PBEsol gives NiPd<sub>5</sub>Ag<sub>2</sub> (No. 10) (keeping the Pd<sub>5</sub>PtAg<sub>2</sub> lattice) a DOS near E<sub>F</sub> (about ±0.2 eV) of 1.310 states/eV per atom, a spin polarization near E<sub>F</sub> of -49.65 % and a maximum atom-resolved spin moment of 0.953 μB.
GW (G0W0@PBEsol) predicts that Fe<sub>2</sub>AlSi (No. 123) has a DOS near E<sub>F</sub> (about ±0.2 eV) of 0.869 states/eV per atom and an average band velocity magnitude at E<sub>F</sub> of 2.908 10⁵ m/s.
TPSS gives L12 MnNi<sub>3</sub> (No. 221) (-1% uniaxial strain parallel to [110]) a DOS near E<sub>F</sub> (about ±0.2 eV) of 0.842 states/eV per atom, an average band velocity magnitude at E<sub>F</sub> of 3.013 10⁵ m/s, a spin polarization near E<sub>F</sub> of 4.20 % and a maximum atom-resolved spin moment of 3.320 μB. In experiments on unstrained MnNi3 (Pm-3m), the ordered moment is 3.18 μB (powder, for Mn, ordered, W = 0.905, neutron diffraction).
HISS predicts that CsCl-type MnPd ((110) in-plane biaxial strain of +2%) (remark: not the ground state) has a DOS near E<sub>F</sub> (about ±0.2 eV) of 0.309 states/eV per atom, a spin polarization near E<sub>F</sub> of -11.65 %, a maximum atom-resolved spin moment of 4.573 μB and an average in-plane stress (σ<sub>xx</sub> + σ<sub>yy</sub>)/2 (tensile > 0) of 2.532 GPa. Experiment gives unstrained MnPd (CuAuI type, P4/mmm) an ordered moment of 4.4 μB (for Mn, 298 K, neutron diffraction).
r²SCAN predicts that Nb8Hf (I4/mmm) (on the lattice of Nb8V) has a DOS near E<sub>F</sub> (about ±0.2 eV) of 1.363 states/eV per atom.
HSE06 predicts that MgScPdCu (No. 216) has a DOS near E<sub>F</sub> (about ±0.2 eV) of 0.538 states/eV per atom and an average band velocity magnitude at E<sub>F</sub> of 6.899 10⁵ m/s.
PBEsol gives NiRh<sub>2</sub>Zn<sub>3</sub> (No. 123) (keeping the NiAu<sub>2</sub>Zn<sub>3</sub> lattice) a DOS near E<sub>F</sub> (about ±0.2 eV) of 0.600 states/eV per atom, a c-axis Drude plasma frequency of 4.362 eV, a ⟨ρλ⟩ (orientational average) of 11.09 10⁻¹⁶ Ω m², a ρλ perpendicular to the c-axis of 9.915 10⁻¹⁶ Ω m² and a ρ × λ parallel to the c axis of 14.55 10⁻¹⁶ Ω m².
LDA predicts that WTiS<sub>2</sub>Se<sub>2</sub> (No. 160) (keeping the WSnS<sub>2</sub>Se<sub>2</sub> lattice) has a DOS near E<sub>F</sub> (about ±0.2 eV) of 0.369 states/eV per atom.
PBEsol predicts that MgTi<sub>5</sub> (No. 187) (external pressure of 5 GPa) has a DOS near E<sub>F</sub> (about ±0.2 eV) of 0.990 states/eV per atom.
PBEsol gives Pd<sub>7</sub>Co (No. 225) a DOS near E<sub>F</sub> (about ±0.2 eV) of 1.606 states/eV per atom, a spin polarization near E<sub>F</sub> of -48.50 %, an arithmetic mean of the Voigt and Reuss shear moduli of 71.67 GPa, a Hill Young's modulus E<sub>H</sub> of 192.5 GPa, a C11 of 261.2 GPa and a C12 of 175.5 GPa.
HSE06 predicts that Ba<sub>2</sub>CuZnGa<sub>2</sub> (No. 187) has a DOS near E<sub>F</sub> (about ±0.2 eV) of 0.755 states/eV per atom.
r²SCAN gives Cu2SnGaP4 (I-4) (in the Cu2SnSiP4 lattice) a DOS near E<sub>F</sub> (about ±0.2 eV) of 0.449 states/eV per atom.
PBEsol predicts that NiCu<sub>2</sub>Sn (No. 123) has a DOS near E<sub>F</sub> (about ±0.2 eV) of 0.436 states/eV per atom, an average band velocity magnitude at E<sub>F</sub> of 7.196 10⁵ m/s, an arithmetic mean of the Voigt and Reuss shear moduli of 54.08 GPa, a Hill Young's modulus E<sub>H</sub> of 145.0 GPa, a C11 of 199.4 GPa and a C12 of 142.6 GPa.
LDA predicts that CoTe5 (P2/m) (at 2 GPa) has a DOS near E<sub>F</sub> (about ±0.2 eV) of 0.610 states/eV per atom.
r²SCAN-L gives Zr3Pt2NiGa3 (P-62m) a DOS near E<sub>F</sub> (about ±0.2 eV) of 0.258 states/eV per atom.
HSE06 predicts that Ba<sub>2</sub>Hg<sub>3</sub>Ga (No. 25) (remark: doubtful) has a DOS near E<sub>F</sub> (about ±0.2 eV) of 0.454 states/eV per atom.
HSE06 gives Nb2Pd3 (Immm) a DOS near E<sub>F</sub> (about ±0.2 eV) of 0.571 states/eV per atom.
r²SCAN predicts that Ta<sub>2</sub>AlB (No. 194) has a DOS near E<sub>F</sub> (about ±0.2 eV) of 0.240 states/eV per atom.
TM gives Mg<sub>3</sub>Cu<sub>2</sub>Pb (No. 123) a DOS near E<sub>F</sub> (about ±0.2 eV) of 0.309 states/eV per atom.
SG4 gives HfGaZn (Imma) (on the lattice of HfGaAl) a DOS near E<sub>F</sub> (about ±0.2 eV) of 0.564 states/eV per atom.
HSE06 gives Li2In (I4/mmm) (on the lattice of Mg2In) a DOS near E<sub>F</sub> (about ±0.2 eV) of 0.263 states/eV per atom.
PBEsol predicts that B<sub>3</sub>AlP<sub>2</sub>As<sub>2</sub> (No. 160) has a DOS near E<sub>F</sub> (about ±0.2 eV) of 0.198 states/eV per atom, an arithmetic mean of the Voigt and Reuss shear moduli of 58.15 GPa, a Hill Young's modulus E<sub>H</sub> of 150.3 GPa, a C11 of 218.0 GPa, a C12 of 38.42 GPa and a C13 of 74.64 GPa.
r²SCAN+SOC predicts that AlTe (No. 225) (keeping the GaTe lattice) has a DOS near E<sub>F</sub> (about ±0.2 eV) of 0.440 states/eV per atom.
HSE06 gives Y2CuZnBi2O2 (P-4m2) a DOS near E<sub>F</sub> (about ±0.2 eV) of 0.116 states/eV per atom.